DFT results

In experiments on V2O5 (Pmmn), the cohesive energy is 5.6292 eV per atom (0 K). In experiments on V2O5 (orthorhombic, Pmmn), the density is 3.35 g/cm³ (theoretical density). r2SCAN+rVV10 predicts that V₂O₅ (Cc) has a theoretical density of 3.37 g/cc and a cohesive energy per atom of 5.93 eV atom⁻¹.